Mg4ZrAg5 (P4/mmm), (110) surface, 6.8 Å film by r2SCAN meta-GGA => avg. NN distance rNN 2.809 Å, extent of the slab's atomic coordinates along the surface normal 4.788 Å, separation of the closest pair of atoms 2.742 Å
(11-20)-oriented Mg3Ga surface (P-6m2), t_film = 7.9 Å by r2SCAN meta-GGA => avg. NN distance rNN 2.879 Å, extent of the slab's atomic coordinates along the surface normal 6.488 Å, separation of the closest pair of atoms 2.696 Å
(100)-oriented BaAgSn surface (P4/nmm), t_film = 9.7 Å by r2SCAN meta-GGA => avg. NN distance rNN 3.007 Å, extent of the slab's atomic coordinates along the surface normal 7.621 Å, separation of the closest pair of atoms 2.731 Å
Ti6MoCo5 (Immm), (001) surface, 18.8 Å film by DFT (PBEsol) => avg. NN distance rNN 2.499 Å, extent of the slab's atomic coordinates along the surface normal 16.84 Å, separation of the closest pair of atoms 2.352 Å
(11-20)-oriented BaLaAu4 surface (P6/mmm), t_film = 4.8 Å by r2SCAN meta-GGA => avg. NN distance rNN 3.064 Å, extent of the slab's atomic coordinates along the surface normal 2.910 Å, separation of the closest pair of atoms 2.976 Å
(001)-oriented TaNb5Mo6 surface (Immm), t_film = 6.8 Å by r2SCAN meta-GGA => avg. NN distance rNN 2.749 Å, extent of the slab's atomic coordinates along the surface normal 4.482 Å, separation of the closest pair of atoms 2.747 Å
(11-20)-oriented Y2ScAlO6 surface (R-3), t_film = 8.2 Å by r2SCAN meta-GGA => avg. NN distance rNN 1.968 Å, extent of the slab's atomic coordinates along the surface normal 7.209 Å, separation of the closest pair of atoms 1.822 Å
rutile MgF2 (P42/mnm), (101) surface, 12.8 Å film by HSE06 hybrid DFT => avg. NN distance rNN 1.961 Å, extent of the slab's atomic coordinates along the surface normal 11.66 Å, separation of the closest pair of atoms 1.893 Å
Pb4Se3Te (Imm2), (100) surface, 15.5 Å film by DFT (PBEsol) => avg. NN distance rNN 2.966 Å, extent of the slab's atomic coordinates along the surface normal 12.78 Å, separation of the closest pair of atoms 2.888 Å
SnZnS2 (P63mc), sheet, 1-layer slab by r2SCAN+rVV10 => avg. NN distance rNN 2.413 Å, thickness between the outermost atoms 4.558 Å, cell parameter a 3.809 Å
(100)-oriented VMoTaO6 surface (P-421m), t_film = 7.1 Å by r2SCAN meta-GGA => avg. NN distance rNN 1.869 Å, extent of the slab's atomic coordinates along the surface normal 7.329 Å, separation of the closest pair of atoms 1.786 Å
(311)-oriented L12 CrPt3 surface (Pm-3m), t_film = 5.8 Å by DFT (PBEsol) => avg. NN distance rNN 2.571 Å, extent of the slab's atomic coordinates along the surface normal 4.492 Å, separation of the closest pair of atoms 2.461 Å
(10-10)-oriented LaPdPb surface (P-62m), t_film = 20.1 Å by r2SCAN meta-GGA => avg. NN distance rNN 2.979 Å, extent of the slab's atomic coordinates along the surface normal 18.71 Å, separation of the closest pair of atoms 2.878 Å
CoAuSn6 (R-3), (10-10) surface, 9.1 Å film by DFT (PBEsol) => avg. NN distance rNN 2.580 Å, extent of the slab's atomic coordinates along the surface normal 8.947 Å, separation of the closest pair of atoms 2.497 Å
Hf4AuZnN2 (P-6m2), (11-20) surface, 8.0 Å film by r2SCAN meta-GGA => avg. NN distance rNN 2.280 Å, extent of the slab's atomic coordinates along the surface normal 6.859 Å, separation of the closest pair of atoms 2.083 Å
(010)-oriented AlBN2 surface (Pc), t_film = 11.3 Å by HSE06 hybrid DFT => avg. NN distance rNN 1.557 Å, extent of the slab's atomic coordinates along the surface normal 9.545 Å, separation of the closest pair of atoms 1.451 Å
Hf2CuIn (I4/mmm), (100) surface, 11.0 Å film by r2SCAN meta-GGA => avg. NN distance rNN 2.802 Å, extent of the slab's atomic coordinates along the surface normal 8.994 Å, separation of the closest pair of atoms 2.685 Å
Y2ScGe2 (P4/mbm), (100) surface, 10.9 Å film by r2SCAN meta-GGA => avg. NN distance rNN 2.787 Å, extent of the slab's atomic coordinates along the surface normal 9.724 Å, separation of the closest pair of atoms 2.558 Å
SrCa2Zn3 (P4/mmm), (101) surface, 10.5 Å film by r2SCAN meta-GGA => avg. NN distance rNN 3.008 Å, extent of the slab's atomic coordinates along the surface normal 9.245 Å, separation of the closest pair of atoms 2.534 Å
(110)-oriented MnAl surface (Pm-3m), t_film = 6.2 Å by r2SCAN meta-GGA => avg. NN distance rNN 2.621 Å, extent of the slab's atomic coordinates along the surface normal 4.499 Å, separation of the closest pair of atoms 2.621 Å
(100)-oriented Mg3ZnO4 surface (Imm2), t_film = 8.7 Å by HSE06 hybrid DFT => avg. NN distance rNN 1.974 Å, extent of the slab's atomic coordinates along the surface normal 7.029 Å, separation of the closest pair of atoms 1.934 Å
NdTe3 (Cmcm), sheet, 2-layer by rVV10 => avg. NN distance rNN 3.200 Å, thickness between the outermost atoms 22.64 Å, mean interlayer distance 13.21 Å
(100)-oriented WCo3 surface (I4/mmm), t_film = 5.3 Å by DFT (PBEsol) => avg. NN distance rNN 2.448 Å, extent of the slab's atomic coordinates along the surface normal 3.580 Å, separation of the closest pair of atoms 2.413 Å
Sn3P4 (R-3m), (11-20) surface, 8.2 Å film by r2SCAN meta-GGA => avg. NN distance rNN 2.361 Å, extent of the slab's atomic coordinates along the surface normal 6.934 Å, separation of the closest pair of atoms 2.192 Å
(001)-oriented Ag3Sn4 surface (C2/m), t_film = 5.5 Å by r2SCAN meta-GGA => avg. NN distance rNN 2.824 Å, extent of the slab's atomic coordinates along the surface normal 3.751 Å, separation of the closest pair of atoms 2.821 Å
(101)-oriented Ta2Sn surface (I4/mmm), t_film = 9.8 Å by r2SCAN meta-GGA => avg. NN distance rNN 2.775 Å, extent of the slab's atomic coordinates along the surface normal 8.259 Å, separation of the closest pair of atoms 2.680 Å
ZrSnPtS6 (Cm), sheet, 2-layer by r2SCAN+rVV10 => avg. NN distance rNN 2.460 Å, thickness between the outermost atoms 8.908 Å, mean interlayer distance 5.866 Å
(11-20)-oriented Cd3Zn2SeTe4 surface (R3m), t_film = 6.6 Å by HSE06 hybrid DFT => avg. NN distance rNN 2.637 Å, extent of the slab's atomic coordinates along the surface normal 5.025 Å, separation of the closest pair of atoms 2.587 Å
(100)-oriented LaPdAgSn2 surface (P4/nmm), t_film = 9.1 Å by r2SCAN meta-GGA => avg. NN distance rNN 2.799 Å, extent of the slab's atomic coordinates along the surface normal 7.423 Å, separation of the closest pair of atoms 2.594 Å
ScPdIn2 (Cmcm), (001) surface, 14.5 Å film by r2SCAN meta-GGA => avg. NN distance rNN 2.779 Å, extent of the slab's atomic coordinates along the surface normal 13.63 Å, separation of the closest pair of atoms 2.675 Å
(001)-oriented ScAgTe2 surface (P-421m), t_film = 9.1 Å by HSE06 hybrid DFT => avg. NN distance rNN 2.818 Å, extent of the slab's atomic coordinates along the surface normal 7.346 Å, separation of the closest pair of atoms 2.774 Å
Ba5Mg (C2/m), (110) surface, 8.3 Å film by DFT (PBEsol) => avg. NN distance rNN 3.798 Å, extent of the slab's atomic coordinates along the surface normal 7.300 Å, separation of the closest pair of atoms 3.594 Å